Calculated properties

HSE06 run on InGa4AlSb6 [P3m1], ε_[11-20] = -3%, uniaxial finished: V/N = 29 A^3/atom